Computed values

Within r2SCAN+rVV10, Cs2ZnMn2Se4 in P42/nnm is found to have a maximum local magnetic moment of 4.20 μ_B, a magnetic polarization J of 0.00 T and a FM stabilisation energy against the most favourable competing order of -103 meV per magnetic atom.

Within r2SCAN+U, FeMo2O4 in I41/amd (remark: the magnetic order is undecided) is found to have a maximum local magnetic moment of 3.37 μ_B and a magnetic polarization J of 0.00 T.

Within r2SCAN+U, Li2CoZrO4 in I-4m2 is found to have a maximum local magnetic moment of 2.58 μ_B, a magnetic polarization J of 0.00 T and a FM stabilisation energy against the most favourable competing order of -62 meV per magnetic atom.

Mn2GeO4 in Cmcm was studied in r2SCAN+U, where its maximum local magnetic moment equals 4.23 μ_B, its magnetic polarization J equals 0.00 T and its FM stabilisation energy against the most favourable competing order equals -26 meV per magnetic atom.